First-principles data

Task: estimate the r2SCAN+rVV10 result for the reaction O-H* + AlEt3 → O-AlEt2* + C2H6 (AlEt3 = triethylaluminium) at a full inhibitor layer of (dimethylamino)trimethylsilane (bound by SiMe3(NMe2) + H* → SiC3H9* + C2H7N; 2.8 per nm²) on a-SiO₂ with an OH site density of 4.1 sites/nm² (supercell area of 1.45 nm²) (remark: one patch of a glass that a learned potential made; the slab has a lower form).
Answer: QTAIM charge of the reacting O atom at the transition state -1.53 e, QTAIM charge of the reacting H atom at the transition state 0.48 e, QTAIM charge of the reacting Al atom at the transition state 2.42 e and QTAIM charge of the reacting C atom at the transition state -0.57 e